Relaxed structures from a DFT study of interstitial H in amorphous InGaZnO4 (cooled at 3 K/ps)

They can include metastable forms and reference structures, such as a clean host or a free molecule. Learned potentials proposed many of the starting structures, and made any amorphous part.

A periodic cell (Ga24HIn24O96Zn24, charge +1), relaxed in r2SCAN:
169
Lattice="12.9457 0 0 0 12.9457 0 0 0 12.9457" pbc="T T T"
O 10.054 4.487 -0.001
Zn 3.468 4.864 0.035
In 11.104 8.314 0.04
O 2.301 6.311 0.082
Zn 3.376 7.936 0.085
O 5.462 1.18 0.171
O 8.22 12.936 0.24
Zn 1.019 2.425 0.292
O 12.444 6.631 0.448
O 5.219 7.816 0.379
Ga 4.624 12.462 0.664
O 9.486 7.374 0.841
In 2.268 10.43 0.773
O 5.138 4.346 0.87
Ga 12.001 4.832 0.945
Ga 9.805 0.589 0.986
Zn 12.387 11.492 0.994
Zn 7.203 1.779 1.263
O 12.181 9.54 1.289
In 6.321 5.919 1.489
O 7.666 10.026 1.5
In 4.285 2.448 1.583
Ga 9.422 3.75 1.626
Zn 5.806 9.318 1.648
O 4.344 10.75 1.554
O 10.875 12.333 1.808
In 1.168 6.801 1.927
O 2.397 8.594 1.932
Ga 8.63 8.521 1.952
O 1.176 11.672 2
O 3.774 0.449 2.094
O 0.835 1.932 2.116
O 7.908 4.611 2.121
O 0.574 4.847 2.148
O 9.148 1.928 2.211
O 10.956 4.321 2.42
O 7.069 7.653 2.374
Zn 1.932 0.472 2.597
O 6.089 2.158 2.779
Ga 11.857 9.15 3.036
Ga 1.213 3.43 3.085
O 3.103 3.467 3.124
O 2.986 6.29 3.113
O 9.951 9.016 3.234
O 12.764 7.6 3.373
Ga 3.254 8.078 3.524
O 5.679 5.664 3.607
O 4.897 8.876 3.574
Zn 4.479 10.878 3.556
Zn 11.05 12.136 3.669
Ga 3.965 4.935 3.866
Ga 5.863 0.881 4.044
Zn 1.066 11.284 3.965
In 7.669 4.707 4.147
O 12.226 10.625 4.058
O 5.891 12.003 4.171
Zn 9.268 1.705 4.277
Zn 11.355 4.356 4.303
In 6.494 7.685 4.407
O 1.317 0.251 4.573
O 0.126 3.397 4.608
O 8.423 6.624 4.571
O 2.884 10.931 4.728
Ga 9.311 9.67 4.825
O 9.478 3.589 4.892
O 9.457 11.52 4.945
O 11.039 0.742 4.97
O 4.349 1.339 5.014
O 2.265 8.037 5.043
O 7.538 1.018 5.055
O 7.485 9.521 5.072
In 0.33 7.076 5.306
O 11.344 5.998 5.444
Zn 7.393 11.772 5.376
In 0.128 1.62 5.617
O 3.989 4.48 5.668
O 6.836 4.119 5.875
Ga 9.704 6.771 5.855
In 3.044 12.818 5.86
Ga 3.892 2.719 6.181
O 9.817 8.609 6.277
In 2.018 9.63 6.345
Ga 10.416 12.449 6.294
Zn 6.878 2.248 6.418
O 6.142 7.388 6.431
O 0.156 8.728 6.543
O 2.296 1.911 6.719
Ga 9.372 3.877 6.767
O 0.832 5.737 6.843
In 5.567 5.417 6.895
O 11.548 11.218 7.002
O 9.078 5.656 7.221
In 7.425 9.042 7.177
H 4.943 9.585 7.215
O 1.792 11.538 7.168
O 11.133 3.62 7.289
O 7.651 11.26 7.281
Zn 11.941 5.368 7.391
O 5.232 2.441 7.468
O 4.362 12.629 7.599
O 9.91 0.519 7.705
O 12.816 1.133 7.682
O 8.307 2.687 7.661
In 11.463 9.161 7.693
O 3.103 8.467 7.758
O 5.471 9.707 8.022
In 2.103 6.609 8.123
Zn 6.064 11.762 8.179
Zn 11.088 1.996 8.345
O 3.897 5.607 8.263
O 11.334 7.075 8.251
In 12.927 11.989 8.348
In 1.627 1.809 8.741
Zn 3.044 11.738 8.7
O 6.473 5.309 8.863
O 7.988 8.186 8.933
Ga 4.992 1.386 8.986
In 8.374 6.102 9.162
Ga 4.248 8.733 9.164
O 10.269 9.839 9.288
O 0.187 10.07 9.268
In 9.33 12.361 9.332
Ga 7.764 2.815 9.377
O 1.577 12.669 9.637
O 3.412 1.69 9.779
Ga 4.905 5.662 9.774
O 5.705 12.758 9.835
O 1.395 3.506 9.911
O 3.538 10.271 9.946
Ga 11.29 6.96 10.046
O 1.997 7.405 10.009
O 11.392 12.434 10.007
O 6.15 2.429 10.147
O 8.731 4.196 10.116
O 11.401 2.621 10.2
O 8.598 1.269 10.27
O 5.05 7.51 10.315
Ga 8.767 9.281 10.286
Zn 1.653 9.363 10.302
O 12.494 5.614 10.409
O 8.125 11.137 10.406
Ga 12.732 3.813 10.728
O 9.591 6.918 10.738
In 11.698 10.448 10.825
Zn 3.089 3.093 11.007
Zn 4.656 11.439 11.001
O 12.153 8.239 11.137
O 4.469 4.603 11.174
Zn 11.853 0.89 11.271
In 6.855 0.759 11.524
In 9.623 2.906 11.538
Ga 1.529 12.584 11.511
In 0.831 6.837 11.635
O 7.491 8.913 11.642
O 0.73 1.224 11.775
Ga 6.256 7.637 11.785
Zn 6.208 3.954 12.024
O 10.009 9.929 12.038
O 0.239 11.357 12.142
O 2.029 9.02 12.195
O 6.998 5.967 12.264
O 3.114 12.032 12.33
Zn 8.971 6.054 12.417
O 5.924 11.652 12.381
O 7.675 2.781 12.57
O 12.831 3.851 12.561
In 7.967 10.871 12.582
O 10.695 1.516 12.669
O 2.888 2.992 12.944

A periodic cell (Ga24HIn24O96Zn24, charge +1), relaxed in HSE06:
169
Lattice="12.9457 0 0 0 12.9457 0 0 0 12.9457" pbc="T T T"
O 10.04 4.492 0.006
Zn 3.48 4.876 0.018
O 2.299 6.316 0.094
Zn 3.375 7.937 0.103
In 11.155 8.384 0.109
O 5.468 1.177 0.173
O 8.247 12.921 0.21
Zn 1.032 2.445 0.282
O 5.232 7.869 0.341
O 12.458 6.643 0.492
Ga 4.629 12.462 0.652
O 9.515 7.419 0.795
In 2.266 10.434 0.788
O 5.149 4.353 0.856
Ga 9.812 0.583 0.98
Ga 12.023 4.845 0.964
Zn 12.366 11.464 0.99
Zn 7.207 1.803 1.271
O 12.296 9.52 1.363
O 7.667 10.001 1.44
In 6.365 5.884 1.482
O 4.34 10.765 1.54
In 4.282 2.451 1.566
Ga 9.439 3.748 1.63
Zn 5.808 9.34 1.613
O 10.904 12.375 1.833
Ga 8.644 8.527 1.932
O 2.412 8.587 1.946
In 1.179 6.805 1.953
O 1.183 11.671 2.005
O 3.766 0.464 2.063
O 0.857 1.948 2.105
O 9.15 1.925 2.201
O 7.921 4.583 2.151
O 0.585 4.856 2.173
O 7.102 7.62 2.339
O 10.968 4.318 2.418
Zn 1.928 0.473 2.582
O 6.066 2.154 2.769
Ga 1.226 3.429 3.089
O 3.114 3.476 3.108
Ga 11.888 9.143 3.086
O 2.984 6.293 3.155
O 9.97 9.023 3.215
O 12.786 7.59 3.415
Ga 3.261 8.081 3.538
O 4.908 8.87 3.542
O 5.688 5.65 3.585
Zn 4.474 10.873 3.552
Zn 11.053 12.124 3.685
Ga 3.975 4.929 3.866
Ga 5.847 0.882 4.033
Zn 1.074 11.29 3.958
O 12.233 10.623 4.101
O 5.906 12.006 4.103
In 7.678 4.706 4.166
Zn 9.258 1.701 4.272
Zn 11.375 4.352 4.302
In 6.497 7.657 4.342
O 1.317 0.252 4.576
O 0.132 3.363 4.607
O 8.426 6.608 4.58
O 2.89 10.934 4.746
Ga 9.33 9.647 4.821
O 9.475 3.577 4.9
O 11.037 0.717 5.003
O 7.522 1.023 5.04
O 4.341 1.314 5.02
O 7.506 9.468 5.005
O 9.459 11.498 4.961
O 2.269 8.065 5.053
In 0.348 7.086 5.338
Zn 7.391 11.76 5.311
O 11.364 5.986 5.444
In 0.123 1.599 5.616
O 3.992 4.452 5.664
Ga 9.725 6.762 5.843
O 6.808 4.129 5.869
In 3.019 12.812 5.868
Ga 3.894 2.694 6.186
O 9.872 8.588 6.242
O 6.065 7.381 6.344
Ga 10.396 12.434 6.319
Zn 6.885 2.26 6.413
In 2.007 9.633 6.358
O 0.15 8.743 6.549
O 2.293 1.903 6.727
Ga 9.395 3.862 6.769
In 5.537 5.427 6.874
O 0.85 5.758 6.862
In 7.291 9.029 7.078
O 11.463 11.199 7.112
O 9.104 5.641 7.206
H 4.835 9.552 7.24
O 7.544 11.201 7.194
O 1.745 11.528 7.166
O 11.147 3.615 7.288
Zn 11.953 5.368 7.393
O 5.233 2.398 7.465
O 4.309 12.598 7.584
O 9.895 0.531 7.715
O 12.819 1.113 7.676
O 8.3 2.704 7.668
In 11.456 9.131 7.705
O 3.051 8.48 7.799
O 5.404 9.677 8.011
Zn 6.005 11.757 8.126
In 2.089 6.618 8.164
Zn 11.118 2.003 8.346
O 3.895 5.647 8.262
O 11.376 7.06 8.264
In 12.913 11.975 8.371
In 1.621 1.803 8.737
Zn 3.003 11.722 8.701
O 6.463 5.325 8.829
O 7.929 8.152 8.787
Ga 4.992 1.393 9.005
In 8.372 6.072 9.117
Ga 4.208 8.733 9.197
O 0.164 10.083 9.312
Ga 7.747 2.817 9.38
O 10.33 9.591 9.419
In 9.349 12.475 9.397
O 1.559 12.683 9.64
O 3.402 1.703 9.764
Ga 4.914 5.684 9.762
O 5.718 12.761 9.804
O 1.362 3.494 9.9
O 1.98 7.403 10.046
O 3.53 10.281 9.962
O 11.382 12.435 10.027
O 8.702 4.188 10.121
Ga 11.274 7.011 10.059
Ga 8.653 9.254 10.092
O 6.145 2.426 10.158
O 11.388 2.635 10.211
O 8.573 1.29 10.295
O 5.071 7.523 10.312
Zn 1.628 9.368 10.343
O 8.213 11.113 10.345
O 12.468 5.638 10.448
Ga 12.714 3.836 10.734
O 9.554 6.877 10.668
In 11.673 10.455 10.864
Zn 3.079 3.112 10.984
Zn 4.667 11.455 11.002
O 4.471 4.619 11.15
O 12.142 8.235 11.2
Zn 11.862 0.914 11.29
In 6.843 0.758 11.548
Ga 1.531 12.584 11.518
In 9.608 2.927 11.55
O 7.556 8.91 11.564
In 0.81 6.832 11.668
O 0.738 1.222 11.785
Ga 6.286 7.659 11.784
Zn 6.206 3.962 12.014
O 0.251 11.365 12.147
O 2.039 9.041 12.222
O 7.01 5.991 12.278
O 10.174 10.153 12.31
O 3.125 12.04 12.323
Zn 9 6.083 12.39
O 5.969 11.663 12.357
O 7.667 2.781 12.568
O 12.826 3.867 12.567
In 8.07 10.86 12.55
O 10.672 1.528 12.66
O 2.902 3.009 12.926
